Fe (iron) in Im-3m, cleavage through a sheet of Cu on Fe sites in the (110) plane, Cu areal density 4.55 nm⁻², i.e. 1 per 4 in-plane primitive cells, uncharged cell, interlayer spacing 1.97 Å at the cut
functional: r²SCAN+rVV10 on rescaled PBEsol geometries
remark: the same calculation in PBEsol missed its lab check
E_seg per Cu atom (bulk → relaxed cleavage surface, negative values weaken cohesion): -0.64 eV
relative change in relaxed work of separation with respect to the pure crystal: -7.7 %